Q: What does BLYP give for Bi substituting for Sr in BaSr2AlO4F in I4/mcm (1 in 8)?
A: The net spin moment of the cell is 1 μB and the largest spin moment on one atom is 0.545 μB.

Task: estimate the MACE-MPA-0 (machine-learned potential) result for AgAsO3 in C2/m, no. 12.
Answer: bulk modulus 103 GPa

Q: What does r²SCAN+SOC give for molybdenum at the niobium position in NbIr2Rh in P4/mmm, no. 123 (1 in 8)?
A: The substitution energy is 1.5 eV.

Q: What does r2SCAN give for Fe2CoB2 in P4/mbm?
A: The net magnetic moment is 1.3 μB per atom.

Q: What does PET-OMat-S (machine-learned potential) give for the (001) surface plane of LaSe2 (lanthanum diselenide) in P21/c, no. 14 (16.8 Å film)?
A: The surface energy is 0.6 J/m².

As measured, Ta2Ge (phase not stated) has a band gap of 0 eV (a metal, no gap).
Q: What does r²SCAN+SOC give for Ta2Ge in Pnma, no. 62?
A: The calculated band gap is 0.0 eV.

Q: What does PBEsol give for WMoRhCo5 in Amm2, no. 38?
A: The volume is 12 Å³ per atom.

Task: estimate the HSE06 result for a neutral Pd-on-V antisite in VPd2NiGe2 in P-4m2 (24-atom cell, from the pure elements) (remark: doubtful: it includes the strain energy of another functional's geometry).
Answer: formation energy -1.0 eV

Task: estimate the HISS result for an AgZnVO4(100) slab in I-4, no. 82 (5.1 Å film).
Answer: ionization potential 8.4 eV

Task: estimate the MACE-MPA-0 (machine-learned potential) result for indium at the palladium position in TiPd2 in I4/mmm, no. 139 (1 in 18).
Answer: substitution energy 0.2 eV

Q: What does PBEsol give for AgCuSn in I4/mmm?
A: The formation energy is 0.0 eV per atom.

Task: estimate the HSE06 result for Cs4RuO4 in C2/m, no. 12.
Answer: calculated band gap 1.9 eV

Task: estimate the r2SCAN result for tin at the antimony position in Sr2Sb in I4/mmm, no. 139 (1 in 10) (remark: doubtful: the cells may be in different spin or electronic states, so their differences needn't come from the stated change).
Answer: lattice constant a 5.035 Å, lattice constant c 17.89 Å, mean distance from the doped site to its 9 nearest neighbours 3.507 Å and change in volume per atom -0.111 %

Task: estimate the BEEF-vdW result for Cs2HgClBr3 in Immm, no. 71.
Answer: mean electron effective mass 0.56 electron masses

Task: estimate the PET-OMat-S (machine-learned potential) result for SnGe4Si in I-4m2, no. 119.
Answer: bulk modulus 54 GPa

Q: What does PBEsol give for the (101) surface of RhCo2Ni2Al5 in P4/mmm (8.4 Å film)?
A: The calculated band gap is 0.0 eV.